| compound | symmetry | case | method | result |
|---|---|---|---|---|
| AlHf3N | Cmcm | - | HSE06 | mean density of states in a window of roughly ±0.4 eV centred on EF 0.373 states/eV per atom |
| GaW2Si3 | P4mm | neutral tungsten-site vacancy (next to 1 Ga and 9 Si), periodic cell with 24 atoms | r²SCAN | mean density of states in a window of roughly ±0.4 eV centred on EF 0.301 states/eV per atom |
| Ca2Sr5 | C2/m | neutral strontium-site vacancy (site 3 of 3), periodic cell with 28 atoms | r²SCAN | mean density of states in a window of roughly ±0.4 eV centred on EF 1.217 states/eV per atom |
| NiZrGe2 | P4/nmm | neutral zirconium antisite on the nickel site, periodic cell with 32 atoms | LDA | mean density of states in a window of roughly ±0.4 eV centred on EF 0.541 states/eV per atom |
| corundum-type Ti2O3 | - | gold substitutional on titanium, 25% Au doping | BEEF-vdW | mean density of states in a window of roughly ±0.4 eV centred on EF 0.706 states/eV per atom |
| TiPt9Pd2 | P4/mmm | Ag substituting for Pd, 1 in 4 | HSE06 | mean density of states in a window of roughly ±0.4 eV centred on EF 0.728 states/eV per atom |
| Fe2Mn3Ge3 | P6_3/mcm | - | r²SCAN | mean density of states in a window of roughly ±0.4 eV centred on EF 0.476 states/eV per atom; spin polarization ratio near the Fermi energy -33.31 %; maximum site-projected spin moment 3.381 μ_B |
| Al9Ni2Ba | P6/mmm | tin substitutional on aluminum (2-fold site), 1 out of 18 | HSE06 | mean density of states in a window of roughly ±0.4 eV centred on EF 0.322 states/eV per atom |